| formula | symmetry | system | method | remark | result |
|---|---|---|---|---|---|
| cleavage of hydrogen from surface-bound CH₃CH(CH₃)CH₃, with CH₃C(CH₃)CH₃ and H both staying adsorbed, on RuAl(100) terminated by aluminum | - | - | r2SCAN+rVV10//rev-vdW-DF2 | not checked against measurements | energy change of the surface reaction, each species adsorbed on its own 0.38 eV |
| SiClI₃* -> SiI₃* + Cl* on RhSi(011) with the MnP structure, Si-terminated, in the b < a < c setting | - | - | optB88-vdW//rev-vdW-DF2 | the same calculation in rev-vdW-DF2 missed its lab check; the path may rise further; only an estimate, as no saddle converged; a reactant or product has no intact minimum | ETS − EIS, with the adsorbed reactant as initial state 0.10 eV; apparent activation barrier, referenced to the gas-phase reactant -0.95 eV |
| a-HfO₂ slab with 6.7 surface OH per nm² | - | reaction O-H* + MoCl5 → O-MoCl4* + HCl at a full inhibitor layer of acetylacetone (enol) (bound by Hacac + OH* → C5H7O2* + H2O; 3.3 per nm²), less one molecule per cell,, 1.19 nm² supercell | r2SCAN+rVV10 | one patch of a glass that a learned potential made | interatomic distance between the reacting hydrogen and chlorine atoms at the transition state 1.71 Å; interatomic distance between the reacting molybdenum and oxygen atoms at the transition state 1.80 Å; interatomic distance between the reacting oxygen and hydrogen atoms at the transition state 1.09 Å; interatomic distance between the reacting molybdenum and chlorine atoms at the transition state 3.07 Å |
| the reaction C2H4* → CH2CH* + H* on Rh(111) precovered with 4.0 CH per nm² | - | 1.01 nm² cell | rev-vdW-DF2 | - | breaking C-H bond distance at the TS 1.61 Å; abs(ν_imag) at the TS, rigid slab 770 cm-1; q_ads(TS), net Bader charge -0.18 e; zero-point vibrational energy correction to the forward reaction barrier -0.16 eV |
| TiN(100) (clean surface) | - | reaction [C4H7O]* + MoO2Cl2 → Cl* + [C4H7O]MoO2Cl* at a full inhibitor layer of butanal (bound by butanal → C4H7O* + ½ H2; 5.6 per nm²), supercell area 1.78 nm², p_gas = 10 Pa | transition-state theory on optB88-vdW//r2SCAN+rVV10 | not checked against measurements; from a constrained structure, not a true saddle; its electronic state is in doubt; the product can fall back, so it assumes a further step that takes 1 s; the top may be a constrained point on the way into the layer; with estimated vibrations | lg(r_net / s⁻¹) per site, competing pathways excluded, T = 250 °C -5.9; lg(r_net / s⁻¹) per site, competing pathways excluded, T = 400 °C -4.9; lg(r_net / s⁻¹) per site, competing pathways excluded, T = 550 °C -6.2 |
| midpoint of 1/3[11̄00] slip on (0001) in random hcp Ru₀.₉₁₇Mo₀.₀₈₃ | - | without solute segregation | PBEsol on r2SCAN geometries | not checked against measurements | generalised stacking-fault energy (GSFE) 950 mJ/m² |
| cubic Sc2O3 | Ia-3 | vacancy of O next to a vacancy of O, in its lowest form at each charge | DD-r2SCAN | not checked against measurements | donor level (+1/0) above Ev 5.02 eV; dε(+1/0)/dP, referenced to the VBM -4 meV/GPa; shift per unit pressure of the (+1/0) trap depth measured from the conduction band edge, EC − ET 12 meV/GPa |
| Heusler LiRhGa₂ | - | - | LAK | not checked against measurements | resistivity–mean free path product, constant-λ approximation 8.26 ×10⁻¹⁶ Ω m² |
| the reaction cyclo[C(CH2CH3)(SiH3)CHCHCHCH]* → (EtCp)* + SiH3* on Si-terminated NiSi2(111) | - | - | harmonic transition-state theory on rev-vdW-DF2 | this method missed its lab check on barriers | log10 k_fwd (s⁻¹) at 200 °C 5.3; log10 k_fwd (s⁻¹) at 300 °C 6.7; log10 k_fwd (s⁻¹) at 400 °C 7.8; log10 of the reverse reaction rate per site in s⁻¹ at unit coverages and 300 °C -2.6; base-10 logarithm of the reactive sticking coefficient at 300 °C -4.6 |
| a-InGaZnO₄ (cooling rate 270 K/ps) | - | O atom (bonded to 2 Ga and 1 Zn at 1.81 to 1.94 Å), melt-quench model no. 6, without defects | r2SCAN with semicore states | such values missed their lab check; a learned potential made the glass | ¹⁷O quadrupolar coupling constant C_Q 4.19 MHz |
| reaction Co(CH3CH(CH3)NC(CH2)NCH(CH3)CH3)(iPr-amd)* → Co(iPr-amd)* + CH3CH(CH3)NC(CH2)NCH(CH3)CH3* on Si-terminated CoSi2(111) | - | iPr-amd: N,N'-diisopropylacetamidinate | rev-vdW-DF2 | this method missed its lab check | ETS − EIS, with the adsorbed reactant as initial state 0.63 eV |
| a-In-Ga-O (cation ratio In:Ga = 1:1) | - | O atom (bonded to 2 In and 1 Ga; 3.33 Å from the defect) at an O vacancy (charge 0; the missing O was bonded to 2 In and 1 Ga; nearest metals Ga at 1.5 Å, In at 1.7 Å, In at 2.7 Å, Ga at 3.1 Å and Ga at 3.2 Å) | HSE06 on r2SCAN geometries | such values missed their lab check; a learned potential made the glass | ¹⁷O quadrupolar coupling constant C_Q -3.05 MHz |
| baddeleyite (ZrO₂) | - | missing oxygen atom, charge +2, on the O site with 3 Zr at 2.05 to 2.16 Å, atom: O with 4 Zr at 2.10 to 2.39 Å, 2.2 Å from the defect | r2SCAN | - | ground-state q_Bader(O) -1.38 e; O Bader charge variation ΔQ with respect to the perfect lattice -0.02 e |
| C | Fd3̄m | lattice vacancy, total magnetic moment 2 μB for q = 0 and 3 μB for q = -1, metastable configuration at q = 0 | HSE06 | such energies were too low in their lab check | vertical emission energy for radiative electron capture at charge state 0 3.06 eV; vertical optical ionization energy, electron to the conduction band, initial charge state -1 3.27 eV; vertical photoluminescence energy for hole capture at charge -1 2.02 eV; E_opt (vertical), hole photoionization to the valence band from charge 0 2.24 eV |
| polar orthorhombic (Pca21) ZrO2 with Y on 12.5% of the cation sites and compensating vacancies on 3.12% of the O sites, with the dopants filling adjacent cation planes in turn, normal to the polar phase's c axis | - | stress-free, Zr28Y4O62 cell | r2SCAN+rVV10 | the polar phase is strongly distorted; linear only in small fields | direction-averaged clamped-strain static permittivity 33.0; static relative permittivity εr along the long axis a at constant strain 22.4; clamped static relative permittivity along b 29.2; static dielectric constant along the polar c axis at fixed strain 47.4 |
| yttrium-doped wurtzite Al₀.₈₃Sc₀.₁₇N (12.5% of cation sites) | - | zero external stress, random alloy modelled by one Al₃₄Sc₈Y₆N₄₈ SQS | HSE06 | - | static k value perpendicular to the c-axis at fixed strain 9.41; κ33 (static, fixed strain) 12.68 |